[r2SCAN] LaNiRhGaSn (space group #129): Sn-5s N(E_F) per eV per Sn atom = 0.042, Sn-5p N(E_F) per eV per Sn atom = 0.59
[r2SCAN] MgMnGa₂ (space group #123): Mn-3d N(E_F) per eV per Mn atom = 0.37, Ga-4s N(E_F) per eV per Ga atom = 0.046, Ga-4p N(E_F) per eV per Ga atom = 0.21